ordered Sb2Se0.5Te2.5, two-dimensional crystal, +2% biaxial strain in its plane / PBE0@PBE / ionization potential (IP) 5.61 eV
ordered Ga0.875Al0.125P (P-4m2), +1.2% biaxial strain in the (001) plane / HSE06@PBE / computed E_g^dir 2.052 eV
Ru2GeSi (P21) / r2SCAN+rVV10 / V/N 13.6 A^3/atom
PtCu2 (P-3m1), on the lattice of PtNi2 / PBEsol / ρλ perpendicular to the c-axis 7.090 10⁻¹⁶ Ω m² / ρ_0λ along c 10.27 10⁻¹⁶ Ω m²